W5Si3 (I4/mcm) was studied in r²SCAN + SOC (remark: not checked against measurements), where its product of bulk resistivity and electron mean free path for current along a, with constant mean free path equals 15.9 ×10⁻¹⁶ Ω m², its resistivity–mean free path product for transport along c, constant-λ approximation equals 19.3 ×10⁻¹⁶ Ω m² and its orientation-averaged ρ₀λ figure of merit in the constant-mean-free-path approximation equals 16.9 ×10⁻¹⁶ Ω m². Within r²SCAN + SOC, L12 ZrRh₃ (remark: not checked against measurements) is found to have a ρ₀ × λ, isotropic constant electron mean free path of 7.43 ×10⁻¹⁶ Ω m². Within DFT-r2SCAN, LaPd (No. 63) (remark: not checked against measurements) is found to have a product of bulk resistivity and electron mean free path for current along a, with constant mean free path of 13.0 ×10⁻¹⁶ Ω m², a ρλ along the b axis at constant λ of 16.6 ×10⁻¹⁶ Ω m², a resistivity–mean free path product for transport along c, constant-λ approximation of 9.26 ×10⁻¹⁶ Ω m² and an orientation-averaged ρ₀λ figure of merit in the constant-mean-free-path approximation of 12.2 ×10⁻¹⁶ Ω m². BiReO₄ (No. 63) (r²SCAN meta-GGA geometry, axes labelled b, c, a from longest to shortest) was studied in r²SCAN + SOC, where its product of bulk resistivity and electron mean free path for current along a, with constant mean free path equals 13.9 ×10⁻¹⁶ Ω m², its ρλ along the b axis at constant λ equals 411 ×10⁻¹⁶ Ω m², its resistivity–mean free path product for transport along c, constant-λ approximation equals 22.5 ×10⁻¹⁶ Ω m² and its resistivity-mean free path product ρλ in the constant-λ approximation (from the orientationally averaged conductivity) equals 25.3 ×10⁻¹⁶ Ω m². Within DFT-PBEsol, LiRuGa₂ (No. 225) (geometry optimized at the r²SCAN level) is found to have a ρ₀ × λ, isotropic constant electron mean free path of 8.66 ×10⁻¹⁶ Ω m². Within DFT-HSE06, Pt₉Cu₃B₅ (No. 189) (geometry optimized at the r²SCAN level) is found to have a product of bulk resistivity and electron mean free path for current along a, with constant mean free path of 61.9 ×10⁻¹⁶ Ω m², a resistivity–mean free path product for transport along c, constant-λ approximation of 11.4 ×10⁻¹⁶ Ω m² and a resistivity-mean free path product ρλ in the constant-λ approximation (from the orientationally averaged conductivity) of 25.0 ×10⁻¹⁶ Ω m². Within DFT-HSE06, Li3Pb (Fm-3m) (r2SCAN structure) is found to have a ρ₀ × λ, isotropic constant electron mean free path of 12.8 ×10⁻¹⁶ Ω m². D024 TiPd₃ (geometry optimized at the r²SCAN level) was studied in DFT-PBEsol, where its product of bulk resistivity and electron mean free path for current along a, with constant mean free path equals 48.4 ×10⁻¹⁶ Ω m², its resistivity–mean free path product for transport along c, constant-λ approximation equals 31.0 ×10⁻¹⁶ Ω m² and its resistivity-mean free path product ρλ in the constant-λ approximation (from the orientationally averaged conductivity) equals 40.8 ×10⁻¹⁶ Ω m².